Simulation summary

With HSE06, we obtain for W on the Zr site in tetragonal ZrPdAg (P4/nmm) (sublattice concentration 1/8) (remark: doubtful: it includes the strain energy of another functional's geometry) a substitution energy of 1.36 eV. With PBEsol, we obtain for tetragonal Mg3PtAu2 (P4/mmm) a volume of 16.6 Å³/atom. Calculations on a (11-20) film of Mn2ZnC (ca. 8 Å thick, in the ordered crystal's own setting, outermost Mn sites occupied by Fe) with PBEsol yield a work function of 4.46 eV. Calculations on the (001) face of monoclinic Hf2Nb2C3 (C2/m) (10.7 Å thick) with PBEsol yield a calculated band gap of 0.00 eV. With PBEsol, we obtain for the (110) surface of La4GeP2 (Cmcm) (8.1 Å film) a surface energy of 1.09 J/m2. With SCAN, we obtain for a neutral I vacancy (site 2 of 2) in I (Cmcm) (32-atom cell, from the pure elements) (remark: doubtful: it includes the strain energy of another functional's geometry) a defect formation energy of 0.94 eV. With LDA, we obtain for the (100) surface of BaRh2GaAs (I4mm) (4.2 Å film) (remark: doubtful: it includes the strain energy of another functional's geometry) a surface energy of 1.39 J/m2. Calculations on the (110) face of tetragonal Pt3AuZn4 (P4/mmm) (6.0 Å thick) with r²SCAN yield a work function of 4.73 eV. Calculations on the (100) face of tetragonal Zr4NbN4 (I4/m) (3.5 Å thick) with r²SCAN yield a surface energy of 2.20 J/m2. With HSE06, we obtain for the (11-20) face of rhombohedral BeHgZn2S4 (R3m) (9.4 Å thick) a mean distance to the nearest neighbour of 2.242 Å, a distance between the film's outermost nuclei of 8.675 Å and a shortest distance between two atoms of 2.012 Å. With v2-sregTM, we obtain for the (100) face of tetragonal Rh2In2Sn (P4/mbm) (10.6 Å thick) a work function of 4.46 eV. Calculations on a (100) film of Ta4WC5 (about 14 Å thick ({211} on the underlying cubic axes), with V for the outermost Ta) with HISS (remark: doubtful) yield a work function of 4.33 eV.